First-principles data

[GGA-PBEsol] monoclinic SnSi7Ge8 (space group Pm): cell volume per atom = 22 Å³/atom
[PET-MAD-S 1.6+D3(BJ) (machine-learned potential)] alpha-HgS: lowest ω_opt(Γ) (< 0 if imaginary) = 38.45 cm^-1